With RPBE, we obtain for O diffusion along the coincidence interface of Mo(110) with TiN(001) (lattices matched 12:10 by surface cells, in-plane rotation 26.2°, TiN lattice strained to fit by -1.9% and -4.1%) (remark: the same calculation in r2SCAN missed its lab check; an idealized interface) a segregation energy referenced to the solute's lowest-energy site in bulk Mo (negative values favor segregation) of -2.46 eV.
Calculations on Ti transport along the coincidence interface of Mo(110) with TaN(0001) of WC type, Ta-terminated (lattices matched 15:14 by surface cells, in-plane rotation 0.4°, TaN lattice strained to fit by 1.4% and -0.7%) with DFT-PBEsol (remark: the same calculation in r2SCAN missed its lab check; an idealized interface) yield a segregation energy referenced to the solute's lowest-energy site in bulk Mo (negative values favor segregation) of 0.11 eV.
With DFT-r2SCAN, we obtain for Zr diffusion along the Σ5 (310)[001] symmetric tilt grain boundary in bcc Mo (remark: this method missed its lab check) a segregation energy referenced to the solute's lowest-energy site in bulk Mo (negative values favor segregation) of -0.47 eV.